Task: estimate the MACE-MPA-0 (machine-learned potential) result for RhCu8 in I4/mmm.
Answer: ΔH$_{f}$ 0.00 eV atom⁻¹

Task: estimate the GGA-PBEsol result for Sc$_{3}$MgO in Pm$\bar{3}$m (+1.5% shear strain between [110] and [001]).
Answer: lowest q = 0 optical phonon frequency ν$_{opt}$ (minus sign if imaginary) 199.1 cm^-1

Task: estimate the WC result for Zr$_{3}$B$_{4}$ in Immm (remark: doubtful: it includes the strain energy of another functional's geometry).
Answer: ΔH$_{f}$ -0.88 eV atom⁻¹

Q: What does GGA-PBEsol give for YMg$_{5}$ in Cmmm?
A: The density of states within about 0.2 eV of the Fermi energy is 0.603 states/eV per atom.